DFT results

Within r2SCAN, HgLiRbTe<sub>2</sub> (I-4m2) (on the lattice of CsLiHgTe2) is found to have an elastic constant C33 of 24.97 GPa, an elastic constant C44 of 4.46 GPa, a Poisson's ratio (Hill average) of 0.280, a longitudinal speed of sound in a polycrystal of 2.191 km/s, a transverse speed of sound in a polycrystal of 1.211 km/s and an elastic Debye temperature of 123.6 K.
As<sub>2</sub>HfMn<sub>2</sub> (I4/mmm) was studied in r2SCAN, where its elastic constant C33 equals 288.1 GPa, its elastic constant C44 equals 62.41 GPa, its Poisson's ratio (Hill average) equals 0.350, its longitudinal speed of sound in a polycrystal equals 5.134 km/s, its transverse speed of sound in a polycrystal equals 2.468 km/s and its elastic Debye temperature equals 336.9 K.
Within r2SCAN, BaGa<sub>2</sub>GeO<sub>6</sub> (R-3) is found to have an elastic constant C33 of 188.8 GPa, an elastic constant C44 of 22.90 GPa, a Poisson's ratio (Hill average) of 0.305, a longitudinal speed of sound in a polycrystal of 5.915 km/s, a transverse speed of sound in a polycrystal of 3.136 km/s and an elastic Debye temperature of 434.0 K.
InMnNb (P6<sub>3</sub>/mmc) was studied in LDA, where its elastic constant C33 equals 305.9 GPa, its elastic constant C44 equals 47.79 GPa, its largest spin moment on one atom equals 2.493 μB, its magnetocrystalline anisotropy (positive for an easy axis) equals -0.072 meV/atom, its magnetocrystalline anisotropy per volume (positive for an easy axis) equals -0.726 MJ/m³ and its orbital moment of the most magnetic element equals 0.044 μB.
La<sub>3</sub>Sb<sub>2</sub>Te (P-3m1) was studied in r2SCAN, where its elastic constant C33 equals 80.38 GPa, its elastic constant C44 equals 46.27 GPa, its Poisson's ratio (Hill average) equals 0.262, its longitudinal speed of sound in a polycrystal equals 3.958 km/s, its transverse speed of sound in a polycrystal equals 2.248 km/s and its elastic Debye temperature equals 227.4 K.
Ba2PbS3 (P-3m1) was studied in WC, where its elastic constant C33 equals 73.71 GPa, its elastic constant C44 equals 39.52 GPa, its Poisson's ratio (Hill average) equals 0.277, its longitudinal speed of sound in a polycrystal equals 4.016 km/s, its transverse speed of sound in a polycrystal equals 2.231 km/s and its elastic Debye temperature equals 238.6 K.
Within r2SCAN, AgGdOSe (P4/nmm) is found to have an elastic constant C33 of 104.9 GPa, an elastic constant C44 of 29.05 GPa, a largest spin moment on one atom of 6.753 μB, a Poisson's ratio (Hill average) of 0.296, a longitudinal speed of sound in a polycrystal of 4.069 km/s and a transverse speed of sound in a polycrystal of 2.190 km/s.
CoGe<sub>3</sub>Lu (I4mm) was studied in PBEsol, where its elastic constant C33 equals 179.6 GPa, its elastic constant C44 equals 36.09 GPa, its Poisson's ratio (Hill average) equals 0.327, its longitudinal speed of sound in a polycrystal equals 4.378 km/s, its transverse speed of sound in a polycrystal equals 2.221 km/s and its elastic Debye temperature equals 289.2 K.
Within PBEsol, HLiO (R3m) is found to have an elastic constant C33 of 106.3 GPa, an elastic constant C44 of 18.31 GPa, a Poisson's ratio (Hill average) of 0.287, a longitudinal speed of sound in a polycrystal of 6.909 km/s, a transverse speed of sound in a polycrystal of 3.776 km/s and an elastic Debye temperature of 640.6 K.
Within r2SCAN, AgCu<sub>3</sub>Pd<sub>2</sub> (I4/mmm) is found to have an elastic constant C33 of 176.2 GPa, an elastic constant C44 of 95.65 GPa, a Poisson's ratio (Hill average) of 0.375, a longitudinal speed of sound in a polycrystal of 4.523 km/s, a transverse speed of sound in a polycrystal of 2.020 km/s and an elastic Debye temperature of 284.6 K.
Ag<sub>3</sub>Ir<sub>2</sub>Sc<sub>3</sub> (P-62m) was studied in PBEsol, where its elastic constant C33 equals 150.3 GPa, its elastic constant C44 equals 50.55 GPa, its Poisson's ratio (Hill average) equals 0.328, its longitudinal speed of sound in a polycrystal equals 4.310 km/s, its transverse speed of sound in a polycrystal equals 2.180 km/s and its elastic Debye temperature equals 278.5 K.
Mo2SSeTe2 (P3m1) was studied in rev-vdW-DF2, where its elastic constant C33 equals 49.25 GPa, its elastic constant C44 equals 16.51 GPa and its Poisson's ratio (Hill average) equals 0.211.